Simulation summary

SbI2F6 (space group P-1)
functional: hybrid DFT (HSE06)
calculated least direct gap: 1.22 eV
calculated band gap with spin-orbit coupling: 1.20 eV
calculated least direct gap with spin-orbit coupling: 1.24 eV

Eu1 Fr1 Mo2 O8 (space group P-3m1)
functional: hybrid DFT (HSE06)
calculated least direct gap: 3.81 eV

Zr2CoRhSb2 (space group Pm)
functional: hybrid DFT (HSE06)
calculated least direct gap: 1.35 eV
calculated band gap with spin-orbit coupling: 1.20 eV
calculated least direct gap with spin-orbit coupling: 1.31 eV

Br3 Ge1 H3 S1 (space group Pc)
functional: hybrid DFT (HSE06)
calculated least direct gap: 1.90 eV
calculated band gap with spin-orbit coupling: 1.86 eV